Simulation summary

crystal & space group & system & method & density of states N(E) averaged over approximately E$_F$ ± 0.2 eV [states/eV per atom] \\
\hline
SrPdSi3 & I4mm & (100) surface, 4.3 Å film & optPBE-vdW & 0.539 \\
Sc$_3$GeS$_2$ & - & (001) surface slab, ~11 Å thick ({110} of the parent cubic lattice), outermost Sc replaced by Ga & HSE12s & 0.270 \\